Simulation summary

At the SevenNet-0 (machine-learned potential) level, Ca5Pt4 (C2/m) (+2.25% (001) biaxial strain, out-of-plane dimension fixed) shows an E_strained − E_unstrained of 9.901 meV atom⁻¹ and an avg. in-plane stress (+ = tension) of 2.812 GPa.

At the PET-OMat-S (machine-learned potential) level, Ga2Al3AsSb4 (Cm) ([010] axis strained uniaxially by -1%) shows an E_strained − E_unstrained of 0.721 meV atom⁻¹ and an applied uniaxial stress (σ > 0 for tension) of -0.790 GPa.

At the r2SCAN level, PbTiAs2O8 (C2/m) (biaxially strained by +1.5% in the (010) plane) shows an E_strained − E_unstrained of 1.533 meV atom⁻¹ and an avg. in-plane stress (+ = tension) of 1.448 GPa.

According to GFN1-xTB (tight binding), Pd6Se (R-3m) ([1-100] axis strained uniaxially by +2%) has an E_strained − E_unstrained of 0.461 meV atom⁻¹ and an applied uniaxial stress (σ > 0 for tension) of 0.183 GPa.

At the SCAN+rVV10 level, CsCl-type IrAl (biaxially strained by +1.5% in the (111) plane) shows an E_strained − E_unstrained of 11.12 meV atom⁻¹ and an avg. in-plane stress (+ = tension) of 8.132 GPa.

At the PET-OMat-S (machine-learned potential) level, Mg2RuCu (P4/mmm) (biaxially strained by +2% in the (110) plane) shows an E_strained − E_unstrained of 6.241 meV atom⁻¹ and an avg. in-plane stress (+ = tension) of 3.264 GPa.

At the PBEsol level, RbLiSe (P4/nmm) (+2.4% uniaxial strain along [100], other dimensions held) shows an E_strained − E_unstrained of 1.938 meV atom⁻¹ and an applied uniaxial stress (σ > 0 for tension) of 1.048 GPa.

According to SevenNet-l3i5 (machine-learned potential), NbCoNiAl (F-43m) (biaxially strained by -0.5% in the (001) plane) has an E_strained − E_unstrained of -0.034 meV atom⁻¹ and an avg. in-plane stress (+ = tension) of 0.092 GPa.